| crystal | space group | case | functional | remark | result |
|---|---|---|---|---|---|
| YTiB4 | Immm | - | PBEsol | - | ΔH_f -0.75 eV per atom |
| RbBeP | P6_3/mmc | - | r2SCAN | - | ΔH_f -0.50 eV per atom |
| Cu3Al3SeS5 | P31m | - | HSE06 | - | CBM effective mass 0.23 m_e |
| RbAgF2 | R-3m | - | LDA | - | wavenumber of the lowest-lying optical phonon at the Brillouin zone centre (negative if imaginary) 82.28 1/cm |
| Cu2InGaSe2O2 | Fmm2 | - | HSE06 | - | electronic DOS in a window of about ±0.2 eV centered on the Fermi energy 0.069 states/eV per atom |
| Ba2MgCd3Ge4 | C222 | (001)-plane biaxial strain: -0.5% | r2SCAN | doubtful | electronic DOS in a window of about ±0.2 eV centered on the Fermi energy 0.262 states/eV per atom |
| Cs2SrPbCl6 | Fm-3m | - | DD-RSH-CAM | - | theoretical minimum direct band gap 6.813 eV |
| Ba4Te3Se | Pm-3m | - | PET-MAD-S 1.6+D3(BJ) (machine-learned potential) | - | volume 41.1 A^3/atom |
| WAlS4 | Cmmm | +1.8% shear strain between [100] and [001] | optB88-vdW | - | wavenumber of the lowest-lying optical phonon at the Brillouin zone centre (negative if imaginary) -127.9 1/cm |
| CrAl | Pm-3m | - | LDA | not the ground state; without LO-TO splitting | highest-frequency Γ mode without LO–TO splitting 340 1/cm |
| A15 Mo3Si | Pm-3n | - | HSE12s+SOC | - | electronic DOS in a window of about ±0.4 eV centered on the Fermi energy 0.404 states/eV per atom |
| FrLiHgTeSe | C222_1 | - | PBEsol | - | ΔH_f -0.82 eV per atom |
| Sc2CuAg | P4/mmm | - | MACE-MPA-0 (machine-learned potential) | - | elastic modulus C44 44.92 GPa; ν_VRH 0.287; polycrystalline longitudinal sound velocity 4.605 km/s; polycrystalline transverse sound velocity 2.516 km/s; θ_D from the mean sound velocity 313.9 K |
| Sn2TiSiO6 | R3 | on the lattice of Sn2HfSiO6 | r²SCAN+rVV10 | - | theoretical band-gap energy 1.51 eV |
| LaHCl2 | R3m | - | RPA@r²SCAN | - | ΔH_f -2.02 eV per atom |
| wurtzite MgSe | P6_3mc | (11-20)-plane biaxial strain: +1.5% | PBEsol | without LO-TO splitting | highest-frequency Γ mode without LO–TO splitting 285 1/cm |
| Ru2IrSi3 | P4/mmm | - | HSEsol | - | electronic DOS in a window of about ±0.2 eV centered on the Fermi energy 0.312 states/eV per atom |
| SrHOI | P6_3mc | 1.5 GPa | PBEsol | without LO-TO splitting | highest-frequency Γ mode without LO–TO splitting 3558 1/cm |
| Ca2ScWS3O3 | P1 | - | r2SCAN | without LO-TO splitting | highest-frequency Γ mode without LO–TO splitting 792 1/cm |
| HfZr3O8 | I-42m | - | PBEsol | - | density ρ 7.284 g/cm^3; mean nearest-neighbour (NN) spacing 2.068 Å; a-axis lattice constant 5.060 Å; unit cell dimension c 10.33 Å; mean Hf–neighbor distance (4 nearest neighbors) 2.058 Å; mean Zr–neighbor distance (4 nearest neighbors) 2.077 Å |
| HfZrInAl | P4mm | - | PBEsol | - | volume 19.8 A^3/atom |
| K3AgC4N4 | R3c | - | r2SCAN | - | volume 20.3 A^3/atom |
| Fr4ZnSb2 | R-3m | - | r2SCAN | - | volume 55.7 A^3/atom |
| Zr2InAl | P4/mmm | -1% biaxial strain in the (100) plane | HISS | - | theoretical band-gap energy 0.00 eV |
| Zr2ScAl9 | P-3m1 | - | MS-B86bl | - | ΔH_f -0.47 eV per atom |
| Li2GeS3 | Imm2 | - | PET-OMAD-S (machine-learned potential) | - | wavenumber of the lowest-lying optical phonon at the Brillouin zone centre (negative if imaginary) 88.03 1/cm |
| SrCuNiP2 | I-4m2 | - | HSE06 | - | B_0 106 GPa |
| Cs2CaH2F2 | I4/mmm | - | PBEsol | - | wavenumber of the lowest-lying optical phonon at the Brillouin zone centre (negative if imaginary) 50.98 1/cm; average high-frequency dielectric constant 2.898; n_∞ (orientational average) 1.702; double refraction (n_e − n_o) -0.014 |
| V4NbC4 | I4/m | - | HSE06 | - | theoretical band-gap energy 0.00 eV |
| Cu2ZnSiS4 | Pc | +1.2% biaxial strain in the (100) plane | PBEsol | - | wavenumber of the lowest-lying optical phonon at the Brillouin zone centre (negative if imaginary) 68.59 1/cm; average high-frequency dielectric constant 7.773; n_∞ (orientational average) 2.788 |
| Rb2ZrClI2Br3 | Fmm2 | - | PET-MAD-S 1.6 (machine-learned potential) | doubtful: the cell and its end members may not have kept one structure | mixing energy relative to Rb2ZrClBr5 and Rb2ZrClI5 in the I4mm structure 0.394 meV per atom |
| LuGaAl2O6 | R3m | - | r2SCAN | without LO-TO splitting | highest-frequency Γ mode without LO–TO splitting 733 1/cm |